Simulation summary

Q: What does r2SCAN+rVV10 give for a substitutional I impurity at the Sb site in cubic aluminium antimonide?
A: The Bader charge of the I atom (defect charge +2) is -0.79 e and the Bader charge of the I atom (defect charge 0) is -0.80 e.

Q: What does optB88-vdW//rev-vdW-DF2 give for Ni(acac)2 adsorbed on Al/Ni-terminated NiAl(110) precovered with 1.8 CH3CH(CH2)CH3 per nm² (1.64 nm² cell, acac: acetylacetonate) (remark: the same calculation in rev-vdW-DF2 missed its lab check on clean surfaces)?
A: The adsorption energy (negative if bound) is -2.39 eV and the change in adsorption energy from the clean surface (positive if weaker) is -0.36 eV.

Q: What does r2SCAN with semicore states give for the 24 Ga atoms in gallium zinc oxide (amorphous, 1 Ga per 2 Zn) (defect-free, melt-quenched sample 6) (remark: such values missed their lab check; a learned potential made the glass)?
A: The mean size of the quadrupole coupling C_Q of ⁷¹Ga (over all) is 17.2 MHz, the mean size of the quadrupole coupling C_Q of ⁷¹Ga (over the 20 bonded to 4 O) is 16.8 MHz and the mean size of the quadrupole coupling C_Q of ⁷¹Ga (over the 4 bonded to 5 O) is 18.9 MHz.

Task: estimate the PBEsol on rescaled r2SCAN geometries result for cleavage through a sheet of interstitial H in the (111) plane of Cu in Fm-3m (2.01 H per nm² or 1 per 9 primitive cells of the plane, neutral cell, cut between atomic planes 2.06 Å apart) (remark: not checked against measurements).
Answer: relaxed work of separation (both faces together) 3.07 J/m²

Task: estimate the DFT (r2SCAN) result for Br at a vacancy trap on the Si sublattice of IrSi (iridium monosilicide) in Pnma (Br adjacent to 6 Ir and 4 Si).
Answer: Bader charge of Br -0.17 e and Bader volume of Br 16.6 Å³

Task: estimate the r2SCAN+rVV10 result for a C atom (bonded to 3 H and C; one of 8 alike) of intact adsorbed Ti(OiPr)4 on bare Ir(111) (coverage 0.63 per nm²).
Answer: bond length C-H 1.09 Å, bond length C-C 1.51 Å and height above the adsorbate-free surface's top heavy atom 3.7 Å

Q: What does optB88-vdW on rev-vdW-DF2 geometries give for an ordered monolayer of the sulfonic acid C18H38O3S (R-SO3H → RSO3* + ½ H2, R = octadecyl) on bare (110) surface of RuAl (remark: not checked against measurements; r2SCAN+rVV10's magnetism here may be an artefact; a small difference, which magnifies errors)?
A: The reaction energy per added molecule (on going from 3.19 to 3.99 per nm², negative if favourable) is -4.0 eV.

Q: What does DFT (r2SCAN) give for a Zn atom (neighbours O at 1.91, 1.94, 1.97 and 2.47 Å; nearest metal Ga at 2.80 Å; 2.73 Å from the defect) at an O vacancy (charge +2; the missing O was bonded to 2 Ga and 1 Zn; nearest metals Ga at 2.0 Å, Ga at 2.4 Å, Zn at 2.7 Å, Ga at 3.5 Å and Ga at 3.7 Å) in gallium zinc oxide (amorphous, 1 Ga per 1 Zn) (remark: not checked against measurements; a learned potential made the glass; without the cell's charged background, about 0.2 eV higher per unit of positive charge; with the core hole its sign may differ)?
A: The initial-state Zn 1s binding-energy shift (relative to its element's mean in the defect-free film) is 0.78 eV and the initial-state Zn 1s binding-energy shift (relative to the same atom without the defect) is 0.83 eV.

Q: What does hybrid DFT (HSE06) give for a substitutional Ge impurity at the Hf site in HfZrO4 (hafnium zirconate) in Pc (spin magnetic moments of 0 and 1 μB in charge states 0 and -1, respectively) (remark: one charge is never the lowest (negative U))?
A: The mass-weighted displacement ΔQ between the charge states (0/-1) is 4.60 amu^½ Å and the largest displacement of an atom between the charge states (0/-1) is 0.62 Å.

Task: estimate the r2SCAN on HSE06 geometries result for a substitutional Cu impurity at the Y site in cubic yttrium(III) oxide (charge 0, spin 1, on the Y site with 6 O at a mean 2.28 Å, about S6 symmetry, nucleus: O with 1 Cu at 2.13 Å and 3 Y at 2.28 to 2.32 Å, 2.13 Å from the atom with the most spin, mean of 6 alike).
Answer: quadrupole coupling eQVzz/h of ¹⁷O -4.79 MHz and net spin on the atom (in its Voronoi cell) 0.168 electrons

Task: estimate the DFT (r2SCAN) result for an O atom (bonded to 4 Zn; 3.78 Å from the defect) at an O vacancy with one H 4.1 Å away (charge -1; as H on metal; the missing O was bonded to 1 In and 3 Zn; the metals nearest to the vacant site are In at 1.4 Å, Zn at 1.8 Å, Zn at 2.1 Å, Zn at 2.7 Å and Zn at 3.3 Å) in indium zinc oxide (amorphous, 1 In per 3 Zn) (remark: such values missed their lab check; a learned potential made the glass; it may ionize in a larger cell; metals trap two of the electrons, and in HSE06 such forms are almost never as stable as charge +1).
Answer: quadrupole coupling C_Q of ¹⁷O 3.33 MHz and field-gradient asymmetry η 0.46

Q: What does DFT (r2SCAN) give for heavily thallium-doped ZnO (P63mc, 6.25% of the zinc replaced, 2.6×10²¹ dopant atoms/cm³) (neutral dopants arranged periodically, cell fixed to the undoped r2SCAN cell) (remark: not checked against measurements)?
A: The change from spin-orbit coupling in the Fermi level's depth in the band (undoped host with as many electrons in rigid bands) is 0.000 eV.

Task: estimate the LAK on r2SCAN geometries result for an In atom (bonded to 6 O; 3.31 Å from the defect) at an O vacancy holding two H (charge +2; as one H on metal and a hydroxyl; the missing O was bonded to 2 In and 2 Zn; nearest metals Zn at 1.9 Å, Zn at 1.9 Å, In at 2.6 Å, In at 2.9 Å and Zn at 3.3 Å) in amorphous In-Zn oxide (In:Zn = 1:5) (remark: such values missed their lab check, which had only other elements; a learned potential made the glass).
Answer: quadrupole coupling C_Q of ¹¹⁵In -273 MHz

Q: What does optB88-vdW//rev-vdW-DF2 give for Al(C2H5)2Cp adsorbed on Al-terminated Ni2Al3(10-11) (remark: the same calculation in rev-vdW-DF2 missed its lab check on binding energies; an adsorbate's ring lies on the surface, and has nearly left its metal; some starts fell apart, so it may be short-lived)?
A: The harmonic free energy of adsorption at 10 Pa (200 °C) is -0.70 eV, the harmonic free energy of adsorption at 10 Pa (300 °C) is -0.40 eV and the harmonic free energy of adsorption at 10 Pa (400 °C) is -0.10 eV.

Task: estimate the DFT (r2SCAN) result for Bi on Mo's site in Mo3Si in Pm-3n.
Answer: Bader charge of Bi 0.02 e, magnetic moment of Bi 0 μB, relaxation volume 11.7 Å³, shortest Bi-Mo distance 2.54 Å and shortest Bi-Si distance 2.86 Å

Q: What does r2SCAN+rVV10 give for CoCp2 adsorbed on fluorinated monoclinic ZrO2(-111), with 18.0 F per nm² (molecular adsorbate, areal density 0.75 nm⁻²) (remark: the gap nearly closes, so it's sensitive to the cell and method; the surface is metastable, as it has a lower form; a bond of the surface opens)?
A: The deformation energy of the surface is 1.24 eV, the deformation energy of the adsorbate is 0.27 eV, the interaction energy of the deformed adsorbate and surface is -2.66 eV and the nonlocal dispersion term of the adsorption energy is -0.41 eV.